Computed values

r2SCAN+U shifted to the HSE06 gap predicts that Cs3TiF6 (Immm) has a n(0) of 1.51, a high-frequency relative permittivity of 2.27, a real refractive index (589 nm) of 1.52, a birefringence in the long-wavelength limit of 0.004, a birefringence (λ = 589 nm) of 0.004 and an Abbe number V_d of 71.